Simulation summary

r2SCAN on HSE06 geometries gives a defect pair of a Ge-on-Zr substitution and a C-on-O substitution in baddeleyite (zirconium oxide) (charge -1, spin 1/2, on the O site with 4 Zr at a mean 2.21 Å, about C1 symmetry, nucleus: Zr with 6 O at 2.02 to 2.34 Å and 1 C at 2.32 Å, 2.32 Å from the atom with the most spin) (remark: this charge is never the stable one; the isotropic part is numerically unsure by about 3 MHz; the isotropic part lacks core polarization; in a test radical the isotropic part was over 25% off the all-electron value) a ⁹¹Zr isotropic hyperfine coupling constant of -12.1 MHz.

PBEsol on HSE06 geometries gives a defect pair of a missing O atom and a Sr-on-Hf substitution in ordered Hf0.5Zr0.5O2 (Pc) (polar orthorhombic phase, Hf and Zr in alternate (001) planes, charge +1, spin 1/2, on the O site with 2 Hf and 1 Zr at a mean 2.11 Å, about C1 symmetry, nucleus: Zr with 7 O at 2.06 to 2.29 Å, 2.09 Å from the atom with the most spin) (remark: this charge is never the stable one; the isotropic part is numerically unsure by about 3 MHz; the isotropic part lacks core polarization) a ⁹¹Zr isotropic hyperfine coupling constant of 9.72 MHz.